Simulation summary

$\mathrm{Os_{C}}$ in cubic diamond (C) (charge +1, spin 1/2, about D2d symmetry, nucleus: C with 3 C at 1.51 to 1.52 Å and 1 Os at 1.83 Å, 1.83 Å from the atom with the most spin, mean of 4 alike) was studied in DD-PBE0 on HSE06 geometries, where its carbon-13 contact hyperfine coupling equals -13.7 MHz, its ¹³C anisotropic hyperfine parameter b (A∥ = a + 2b) equals 1.31 MHz and its site spin magnetisation (Voronoi-cell integration) equals 0.014 electrons.
Within PBEsol on HSE06 geometries, $\mathrm{Mo_{i}}$ in 4H-SiC (4H polytype, charge +2, spin 1, about Cs symmetry, nucleus: C with 4 Si at 1.85 to 2.04 Å and 1 Mo at 2.17 Å, 2.17 Å from the atom with the most spin, mean of 2 alike) (remark: the ground state is unsure) is found to have a carbon-13 contact hyperfine coupling of 0.00 MHz, a ¹³C anisotropic hyperfine parameter b (A∥ = a + 2b) of 4.39 MHz and a site spin magnetisation (Voronoi-cell integration) of 0.108 electrons.